Calculated properties

| Compound | Symmetry | System | Method | Remark | Result |
|---|---|---|---|---|---|
| AlCa₂O₆Ta | P2₁/c | - | DFT-PBEsol | - | Θ_D (elastic) 641.1 K |
| AlZn₃ | P4/mmm | - | SOGGA | - | N(E) within ~0.4 eV of E_F 0.308 states/eV per atom |
| AgCuAl2Te4 | I-42m | - | DFT-HSE06 | - | effective mass of electrons 0.15 mₑ |
| Fe2Co2Pd4AsP3 | Fmm2 | - | BLYP | doubtful: it includes the strain energy of another functional's geometry | FeCoPd₂P₂–FeCoPd₂As₂ mixing energy (P4̄m2 endmembers as reference) 14.63 meV per atom |
| Ag2CdGeSe3Te | Cm | (010) surface, 8.4 Å film | DFT-HSE06 | - | calculated bandgap energy 1.86 eV |
| Mo₃P₇Ta₂W₂ | P3m1 | neutral antisite tungsten on the molybdenum sublattice (site 2 of 3), 56-atom simulation cell, with respect to the elemental phases | GAM | doubtful: it includes the strain energy of another functional's geometry | defect formation enthalpy ΔH_f 0.54 eV |
| B4PN3 | Imm2 | - | r2SCAN+rVV10 | - | ΔH_f -0.79 eV per atom |
| AsSe₂ | C2 | two-dimensional crystal, thickness of 2 layers | TASK | - | calculated bandgap energy 2.22 eV |
| ordered Hf₀.₃₇₅Zr₀.₆₂₅N | R3̄m | - | HSEsol | - | N(E) within ~0.4 eV of E_F 0.262 states/eV per atom |
| GaRuSr | - | film with its surfaces parallel to the (101) planes, thickness t ≈ 8 Å (ordered-cell indices) | DFT-PBEsol | - | work function Φ 3.72 eV |
| AsBi₂S₂(010) surface | C2/m | 6.1 Å thick film | DFT (LDA) | - | valence band maximum below the vacuum level 5.09 eV |
| Mg2Zn3S4Se | Cm | neutral Zn vacancy (next to 4 S), 30-atom cell | WC | doubtful: the moment doesn't fit the electron count, so bands are partly filled on this k-mesh | calculated width of the largest electronic gap close to E_F 2.310 eV; calculated E_gap (HOMO-LUMO) 0.000 eV |
| Cu₂GeSe₃ | Cmc2₁ | chlorine substituting for selenium (next to 3 Cu and 1 Ge), on 1 of 18 sublattice sites | DFT-r2SCAN | - | unit-cell edge length a 11.82 Å; cell parameter along the b axis 6.766 Å; c 6.506 Å; average distance from the impurity site to the 4 nearest atoms 2.512 Å; relative change in mean atomic volume 0.497 % |
| Ge₂LaPdZn | I4̄m2 | nickel substituting for zinc, on 1 of 5 sublattice sites | PET-OMat-S (machine-learned potential) | - | energy of substitution -0.32 eV |
| Ba₂Rh(101) surface | P4₂/mnm | 7.7 Å thick film | DFT (LDA) | doubtful: it includes the strain energy of another functional's geometry | surface energy γ 0.53 J m-2 |
| Fe₃Ga | - | film with its surfaces parallel to the (101̄0) planes, approximately 13 Å thick, with Ti on the outermost Fe sites | DFT-PBEsol | doubtful | average distance from each atom to its closest neighbor 2.436 Å; thickness between the outermost atoms 11.75 Å; substituent–host nearest-neighbor distance in the film 2.401 Å |